1. gas-phase dissociation Mg(NMe2)(OH) → Mg(OH) + NMe2: B2GP-PLYP-D3(BJ)//ωB97X-D3(BJ) (remark: not checked against measurements) bond dissociation energy at 0 K 2.84 eV
2. gas-phase bond fission of COBr yielding CO + Br: r2SCAN-D4//ωB97X-D3(BJ) (remark: not checked against measurements) bond dissociation energy at 0 K 0.34 eV
3. the gas-phase dissociation B(SiH3) → B + SiH3: r2SCAN-D4//ωB97X-D3(BJ) (remark: not checked against measurements; a structure keeps a stray imaginary mode) bond dissociation energy at 0 K 2.50 eV
4. the gas-phase dissociation RhF2Cl → RhFCl + F: B2GP-PLYP-D3(BJ)//ωB97X-D3(BJ) (remark: not checked against measurements) bond dissociation energy at 0 K 2.88 eV
5. gas-phase bond fission of WO(OH)2 yielding W(OH)2 + O: CCSD(T)//ωB97X-D3(BJ) (remark: not checked against measurements; a ground state's spin is unsure) bond dissociation energy at 0 K 7.62 eV
6. gas-phase dissociation Si(vinyl)F3 → Si(vinyl)F2 + F: r2SCAN-D4//ωB97X-D3(BJ) (remark: not checked against measurements) bond dissociation energy at 0 K 6.84 eV
7. the gas-phase dissociation Ti(NEtMe)3 → Ti(NEtMe)2 + NEtMe: PBE0-D3(BJ)//ωB97X-D3(BJ) (remark: not checked against measurements) bond dissociation energy at 0 K 3.37 eV
8. the gas-phase dissociation GaMe2(OMe) → GaMe2 + OCH3: PBE0-D3(BJ)//ωB97X-D3(BJ) (remark: not checked against measurements) bond dissociation energy at 0 K 3.86 eV
9. gas-phase bond fission of SbH3 yielding SbH2 + H: r2SCAN-D4//ωB97X-D3(BJ) (remark: not checked against measurements) bond dissociation energy at 0 K 2.73 eV
10. TiCl(NH2)2 → TiCl(NH2) + NH2 (gas phase): r2SCAN-D4//ωB97X-D3(BJ) (remark: not checked against measurements) bond dissociation energy at 0 K 4.00 eV
11. gas-phase bond fission of TiCl3(NH2) yielding TiCl2(NH2) + Cl: B2GP-PLYP-D3(BJ)//ωB97X-D3(BJ) (remark: not checked against measurements) bond dissociation energy at 0 K 4.13 eV
12. gas-phase bond fission of F3NO yielding NF3 + O: CCSD(T)//ωB97X-D3(BJ) (remark: not checked against measurements) bond dissociation energy at 0 K 2.80 eV
13. Ru(CO)4(NH3) → Ru(CO)3(NH3) + CO (gas phase): B2GP-PLYP-D3(BJ)//ωB97X-D3(BJ) (remark: not checked against measurements) bond dissociation energy at 0 K 1.18 eV
14. the gas-phase dissociation GaMe3(CO) → GaMe2(CO) + CH3: ωB97M-V//ωB97X-D3(BJ) (remark: not checked against measurements) bond dissociation energy at 0 K 3.06 eV
15. gas-phase dissociation Ir(iPr-amd)(CO)2 → Ir(CO)2 + iPr-amd, iPr-amd: N,N'-diisopropylacetamidinato: B2GP-PLYP-D3(BJ)//ωB97X-D3(BJ) (remark: not checked against measurements) bond dissociation energy at 0 K 4.89 eV
16. the gas-phase dissociation IrCl2(OH) → IrCl2 + OH: ωB97M-V//ωB97X-D3(BJ) (remark: not checked against measurements; a ground state's spin is unsure) bond dissociation energy at 0 K 2.47 eV